compound; system; functional; shortest copper-copper bond from adsorbate to surface [Å]; smallest bond length between Cu of the adsorbate and Al of the surface [Å]; smallest bond length between C of the adsorbate and Al of the surface [Å]; smallest bond length between O of the adsorbate and Al of the surface [Å]; longest C–C bond in the adsorbed species [Å]; maximum C-O bond length within the adsorbate [Å]
Cu(CH3C(O)CHC(CH2)O)(acac) adsorbed on Al/Cu-terminated η2-CuAl(001) (axes b < c < a); acac: acetylacetonate; rev-vdW-DF2; 2.41; 2.45; 2.14; 1.81; 1.50; 1.33